the Al site occupied by La in a stack of amorphous Al2O3 between two TiN(001) contacts (interface #1, 8.5 Å from the electrode's outermost atomic layer, in amorphous Al2O3, CN = 4 (O), 8.6×10¹³/cm²) was studied in hybrid DFT (HSE06) (remark: one site in one model; includes another atom's leaving its site; includes a wider rearrangement of the stack; a hybrid's energy for a metal is a doubtful reference; not checked against measurements), where its formation energy at the electrode's Fermi level (against double hcp La and fcc Al) equals -0.35 eV.
Within unimolecular rate theory on PBE0-D3(BJ), gaseous NHNH (10 Pa in 100 Pa of N2) (remark: the same calculation in ωB97M-V missed its lab check on main-group rates; faster routes may be missing) is found to have a log10 of an upper bound on the total one-step unimolecular decomposition rate in s⁻¹ (100 °C) of -24.3, a log10 of an upper bound on the total one-step unimolecular decomposition rate in s⁻¹ (200 °C) of -17.1, a log10 of an upper bound on the total one-step unimolecular decomposition rate in s⁻¹ (300 °C) of -12.3 and a log10 of an upper bound on the total one-step unimolecular decomposition rate in s⁻¹ (400 °C) of -9.0.
2H-WS2 (P63/mmc) doped on the S site to Br/(Br + S) = 6.25% (2.3×10²¹ cm⁻³) (bulk layered host at its undoped r2SCAN+rVV10 lattice constants, regularly spaced neutral dopants, without spin-orbit effects) was studied in LAK on r²SCAN+rVV10 geometries (remark: the same calculation in HSE06 missed its lab check), where its calculated change in the band gap on doping (between the host-like band edges) equals -0.187 eV.
S replacing one Sn atom in isolated 1L puckered SnS was studied in hybrid DFT (HSE06) (remark: the same atoms are lower as another defect; such sites, shapes and spins missed their lab check), where its net spin moment (charge +2) equals 0.0 μB, its net spin moment (charge +1) equals 1 μB, its net spin moment (charge 0) equals 0.0 μB, its net spin moment (charge -1) equals 1 μB and its net spin moment (charge -2) equals 0.0 μB.
Mg on Si's site next to N on O's site in α-quartz SiO2 [P3221] (charge +1, spin 1, about C1 symmetry, nucleus: O with 1 Si at 1.57 Å and 1 Mg at 1.84 Å, 2.86 Å from the atom with the most spin) was studied in DD-PBE0 on HSE06 geometries, where its isotropic ¹⁷O hyperfine coupling a equals -0.99 MHz, its axial ¹⁷O hyperfine coupling b (A∥ = a + 2b) equals -1.23 MHz, its quadrupole coupling eQVzz/h of ¹⁷O equals -2.58 MHz and its net spin on the atom (in its Voronoi cell) equals 0.011 electrons.
Within harmonic transition-state theory on RPBE//rev-vdW-DF2, the reaction Al(CH3CH(CH2)CH3)3Cl* + NiCl* → Al(CH3CH(CH2)CH3)2Cl* + Ni(CH3CH(CH2)CH3)Cl* on Al/Ni-terminated NiAl(110) (remark: only an estimate, as no saddle converged) is found to have a log10 of the forward rate constant in s⁻¹ (200 °C, per site at unit coverages) of 13.0, a log10 of the forward rate constant in s⁻¹ (300 °C, per site at unit coverages) of 13.0, a log10 of the forward rate constant in s⁻¹ (400 °C, per site at unit coverages) of 13.1 and a log10 of the backward rate constant in s⁻¹ (300 °C, per site at unit coverages) of 3.7.
Within r²SCAN+rVV10, Ba-doped monoclinic HfO2 (P21/c) with Ba on 3.12% of cation sites and charge-compensating vacancies on 1.56% of O sites (polar-phase (111) in-plane lattice, ε_∥ = +2%, this phase in its lowest-energy epitaxial orientation, single quasirandom Hf31BaO63 supercell) (remark: not checked against measurements) is found to have a shortest edge of the pseudocubic cell of 4.946 Å, a middle edge of the pseudocubic cell of 5.119 Å and a longest edge of the pseudocubic cell of 5.310 Å.
Within B2GP-PLYP-D3(BJ)//ωB97X-D3(BJ), the dipolar dissociation (DD) channel e⁻ + SiF2BrI → Br⁻ + [SiF2I]⁺ + e⁻ (gas phase) (remark: not checked against measurements) is found to have a thermochemical threshold energy at 0 K of 8.81 eV.
One H2 molecule in HfO2 in the amorphous state (at the minimum-energy site of one simulation cell, centre 1.44 Å from the closest atom of the guest-free glass, closest contact H···O = 1.88 Å) was studied in rev-vdW-DF2 on r²SCAN+rVV10 geometries (remark: not checked against measurements; a learned potential made the glass; bonds of the glass change; for the intact gas, which may also react with the glass), where its solution energy (from the free gas, negative if bound) equals 0.83 eV.
Within r²SCAN+rVV10, the reaction [C4H10N]H* + RuO4 → [C4H10N]ORuO2(OH)* at a full inhibitor layer of butylamine (bound by BuNH2 → C4H11N*; 1.7 per nm²), less one molecule per cell, on amorphous Si3N4 film surface with NH2 and NH site densities of 4.3 and 4.3 nm⁻², respectively (surface cell area 1.16 nm²) (remark: not checked against measurements; a higher saddle may lie on the way; a lower path may exist; an unconfirmed saddle; its edge-sharing tetrahedra may be unusually reactive; one patch of a glass that a learned potential made; the adsorbed precursor is ionized, so this holds only at about one per cell; the slab has a lower form) is found to have an activation barrier (from the adsorbed state) of 1.00 eV.
Within transition-state theory on RPBE//r²SCAN+rVV10, the etch step (*Si)2SiF2 + HCl(g) → (*Si)SiClF2 + *SiH (HCl breaking the Si-Si back bond; once the site has reacted with 1 F2) on F-Si(111) surface with each top Si atom singly terminated (cell area 1.15 nm²) (remark: r2SCAN+rVV10 missed its lab check on barriers; an adsorbed atom starts beneath the surface) is found to have a log10 of the rate of crossing the barrier in s⁻¹ (from the gas at 1 Torr, per free site, 25 °C) of -30.3, a log10 of the rate of crossing the barrier in s⁻¹ (from the gas at 1 Torr, per free site, 250 °C) of -16.2 and a log10 of the rate of crossing the barrier in s⁻¹ (from the gas at 1 Torr, per free site, 600 °C) of -8.6.
A surface O atom (bonded to Ga and In, and to O of the adsorbate; 2.3 Å below the adsorbate-free surface's top heavy atom) beside adsorbed atomic O on pristine surface of amorphous InGaZnO4 (coverage 0.86 × 10¹⁴ cm⁻²) was studied in HSE06 ΔSCF on r²SCAN+rVV10 geometries (remark: its lab check passed, but had no case like this; one small patch, and a learned potential made the glass; a bond of the surface opens; less sure, as electrons probably drifted into a level that the hole pulls down), where its core-level O 1s binding energy (from the vacuum level of the adsorbate-free surface, calibrated to one measured line) equals 538.21 eV and its core-level O 1s binding-energy shift (relative to the substrate's own line) equals 2.16 eV.
An ordered monolayer of the thiol C12H26S (R-SH → RS* + ½ H2, R = dodecyl) on pristine (111) facet of Pt (Γ = 5 molecules nm⁻², 1/cell) was studied in rev-vdW-DF2 (remark: this kind of calculation missed its lab check; such tilts were far too large), where its tilt of the tails from the surface normal equals 32 degrees.
An In atom (neighbours O at 2.12, 2.14, 2.15, 2.19 and 2.35 Å; H at 1.75 Å; nearest metal Ga at 2.97 Å; 1.75 Å from the defect) at interstitial H (charge -1; as H on metal; nearest metals In at 1.8 Å, In at 1.9 Å, Ga at 2.8 Å, In at 3.4 Å and Ga at 3.5 Å) in In-Ga-Zn oxide (amorphous, 2:1:1 metal atomic ratio) was studied in DFT (r2SCAN) (remark: such values missed their lab check, which had only other elements; a learned potential made the glass; usually not the lowest form at this charge), where its quadrupole coupling C_Q of ¹¹⁵In equals -218 MHz and its field-gradient asymmetry η equals 0.32.
Within rev-vdW-DF2 on r²SCAN+rVV10 geometries, one CO molecule in phosphorus-doped oxide (PSG) with 1 P per 8 Si (Si32P4O74 cell) (at the bottleneck of one simulation cell, centered 2.24 Å from the nearest atom of the unperturbed glass, shortest guest–host contact C···O 2.58 Å) (remark: not checked against measurements; the glass is a bond-switching model; what the saddle joins is unconfirmed; the top is approximate, as no saddle converged) is found to have a barrier to permeation (highest point of the easiest path through the glass, relative to the free gas) of 0.85 eV and a barrier to diffusion (highest point of the easiest path through the glass, relative to the lowest site) of 1.10 eV.
Within r²SCAN+rVV10//rev-vdW-DF2, SiHCl2 adsorbed on the Br-precovered Si-terminated C54-TiSi2(111) surface (8.8 Br/nm²) (supercell area of 1.36 nm²) (remark: the same calculation in rev-vdW-DF2 missed its lab check on clean surfaces; the surface itself rearranges; the layer rearranges into a higher form than its reference, and a lower one may exist; an adsorbed state may be short-lived; the layer has a lower arrangement that the search missed; the search may have missed a lower arrangement of the layer; may include a further rebuilding of the surface; the layer is metastable) is found to have a formation energy (against HCl(g), SiH4(g) and H2(g)) of -1.07 eV and a change in adsorption energy from the clean surface (positive if weaker) of 1.22 eV.
the reaction AlH3Cl* + TiCl3* → TiHCl3* + AlH2Cl* on Al-terminated Al3Ti(110) was studied in rev-vdW-DF2 (remark: this method missed its lab check; the saddle is only one stage's, and another may be higher; DFT didn't follow the whole path), where its activation barrier from the separately adsorbed reactants equals 0.53 eV.
the removal of one hydrogen atom from an isolated HfH3Cl molecule to leave HfH2Cl was studied in B2GP-PLYP-D3(BJ)//ωB97X-D3(BJ) (remark: not checked against measurements), where its bond dissociation energy at 0 K equals 3.27 eV.
Within hybrid DFT (HSE06), an O vacancy with added N near the interface of amorphous HfO2 on amorphous In2O3 (5.4 Å into the amorphous HfO2 from interface 1) (remark: one site in one model; a nearby site is lower; a lower state of another sort isn't counted; a lower structure may be missing; the defect moves or rebonds away from this site; an unsure charge correction; not checked against measurements) is found to have a passivation reaction energy (negative if exothermic) exchanging atoms with N2 molecules (Fermi level at mid-gap of amorphous In2O3) of 0.64 eV and a passivation reaction energy (negative if exothermic) from NH3, releasing 3/2 H2 (Fermi level at mid-gap of amorphous In2O3) of 1.75 eV.
Within r²SCAN+rVV10//rev-vdW-DF2, the reaction MoO2(NH)* → MoO2* + NH* on Mo/N-terminated β-Mo2N(001) (remark: this method puts whole depositions too far uphill) is found to have a reaction energy (each species adsorbed separately) of -0.33 eV.
rutile TiO2 ((001) film at -1% biaxial strain, space group P42/mnm, the ideal rutile cell's axes a ≤ b) was studied in DFT (PBEsol) (remark: the same calculation in PBEsol on the r2SCAN+rVV10 structure missed its lab check), where its optical permittivity along a equals 7.46, its optical permittivity along b equals 7.46 and its optical permittivity along c equals 8.78.
Within DFT (r2SCAN), an In atom (bonded to 6 O; 3.12 Å from the defect) at interstitial H (charge +1; as a hydroxyl; nearest metals Zn at 2.4 Å, Zn at 2.6 Å, Zn at 2.6 Å, Zn at 2.6 Å and Zn at 2.7 Å) in a-InZnO (In:Zn = 1:2) (remark: such values missed their lab check, which had only other elements; a learned potential made the glass; the structure isn't a minimum in HSE06) is found to have a quadrupole coupling C_Q of ¹¹⁵In of 162 MHz and a field-gradient asymmetry η of 0.89.
Within LAK + Boltzmann transport with a constant relaxation time, orthorhombic Ru2Si [Pnma, #62] (after r2SCAN structural relaxation, unit cell with b < a < c) (remark: the same calculation in r2SCAN missed its lab check on Hall coefficients for a constant mean free path; a component's sign depends on the scattering that is assumed) is found to have an ordinary weak-field Hall coefficient at 295 K (negative if electron-like) (field along a) of 3.44 ×10⁻¹⁰ m³/C, an ordinary weak-field Hall coefficient at 295 K (negative if electron-like) (field along b) of 1.12 ×10⁻¹⁰ m³/C, an ordinary weak-field Hall coefficient at 295 K (negative if electron-like) (field along c) of 0.588 ×10⁻¹⁰ m³/C and an ordinary weak-field Hall coefficient at 295 K (negative if electron-like) (averaged over directions) of 1.72 ×10⁻¹⁰ m³/C.
solid Ti2(C6H15NSi)2(NMe2)4 (C6H15NSi has SMILES CC(C)(C)[Si](C)(C)[N-2]) (molecular crystal, SG P21/c, 2 f.u./primitive cell) was studied in PBE0-D4//rev-vdW-DF2 (remark: the same calculation in rev-vdW-DF2 missed its lab check on differences between like compounds; melting and decomposition are ignored; this method overstates metal-organics' vapor pressures, on average over tenfold), where its log10 of the vapor pressure in Pa (25 °C) equals -1.4, its log10 of the vapor pressure in Pa (125 °C) equals 3.7, its log10 of the vapor pressure in Pa (175 °C) equals 5.4, its log10 of the vapor pressure in Pa (225 °C) equals 6.8 and its sublimation temperature at a vapor pressure of 1 Torr equals 360 K.